Computed values

| formula | space group | system | method | remark | result |
|---|---|---|---|---|---|
| NbTiSi₄ | C2/m, #12 | - | DFT (r2SCAN) | - | density of states within about 0.4 eV of the Fermi energy 0.371 states/eV per atom |
| Co₂NiCu | Imm2, #44 | +3.6% shear deformation between [100] and [010] | MACE-MPA-0 (machine-learned potential) | - | strain energy 2.876 meV per atom; shear stress τ 2.278 GPa |
| KEuPd5Cu5 | Cmm2 | - | PET-OMat-S (machine-learned potential) | - | Voigt–Reuss–Hill shear modulus 42.40 GPa; Young's modulus (Voigt–Reuss–Hill average) 110.3 GPa; VRH Poisson's ratio 0.301; longitudinal sound velocity vl (polycrystalline) 4.246 km/s; polycrystalline transverse sound velocity 2.266 km/s; θD from elastic constants 290.6 K |
| In₄P₃N | P4̄3m, #215 | (001) in-plane biaxial strain of +1.6% | DFT (PBE) | doubtful | density of states within about 0.2 eV of the Fermi energy 0.033 states/eV per atom |
| VSe₂ | Pa3̄, #205 | - | DFT-LDA | - | calculated band gap 0.00 eV |
| CsAsF6 | R-3 | - | DFT (r2SCAN) | - | electron effective mass 0.87 m_e |
| AlBN₂ | P3m1, #156 | -3% axial strain in the [112̄0] direction | DFT (PBEsol) | - | cell volume per atom 8.1 Å3/atom |
| Na6SbBi | P-6m2 | on the lattice of Na6AsBi | HSEsol | - | calculated band gap 0.73 eV |